Calculated properties

We ran r²SCAN on InNaSTe (Cc) and found that its lowest optical phonon at the zone centre (negative if imaginary) is 43.71 cm⁻¹.

We ran PET-OMat-S (machine-learned potential) on BaSe2S (P-42_1m) (-1% axial strain in the [100] direction) and found that its volume is 29.0 Å³/atom.

When Ba2GeO4 (I4/mmm) is calculated with HSE06, the calculated smallest direct gap is 4.636 eV.

When Y2In3SbTe6 (Cm) is calculated with r²SCAN, the bulk modulus is 21 GPa.

When Li2SnGeBr6 (R3) is calculated with MACE-MPA-0+D3(BJ) (machine-learned potential), the bulk modulus is 20 GPa.

When NiRh2V (P4/mmm) (using the TiRh2Ni cell parameters) is calculated with LDA+SOC, the calculated band gap is 0.00 eV.

We ran r2SCAN+D3(BJ)-ATM on ordered Ba0.5Sr0.5O2 (Pmmn) (2/2 SL) and found that its mean electronic relative permittivity is 3.111 and its long-wavelength refractive index (mean over directions) is 1.764.

When HfSi5C4Ge2 (P3m1) is calculated with HSE12s, the density of states within about 0.4 eV of the Fermi level is 0.185 states/eV per atom.

We ran HSEsol on CdAu2GeSeSTe2 (Cm) and found that its calculated smallest direct gap is 0.613 eV.

We ran r²SCAN on Cd4SSe2Te (I-4) and found that its bulk modulus is 50 GPa.

We ran LDA on ordered Sn0.2Si0.2Ge0.6 (C2/m) (remark: doubtful: it includes the strain energy of another functional's geometry) and found that its energy of mixing from SnSi4 and SnGe4 in the C2/m structure is 1.013 meV/atom.

When AlGaIn2SbAs2P (Cm) is calculated with HSE06, the volume is 26.4 Å³/atom.

We ran HSE06 on Ti2In2O7 (C2/m) ((001)-plane biaxial strain: -2%) and found that its lowest optical phonon at the zone centre (negative if imaginary) is 102.1 cm⁻¹.

When PbSnSr2Si (Pm) ((010)-plane biaxial strain: -2.4%) is calculated with r2SCAN+SOC, the density of states within about 0.2 eV of the Fermi level is 0.309 states/eV per atom, the energy relative to the unstrained cell is 11.05 meV/atom and the mean in-plane stress, positive in tension is -2.417 GPa.

We ran HSE12 on AlCuMg4 (I422) and found that its density of states within about 0.2 eV of the Fermi level is 0.339 states/eV per atom.

We ran r2SCAN+D3(BJ)-ATM on HfBaSb2O8 (P-3m1) and found that its volume is 17.7 Å³/atom.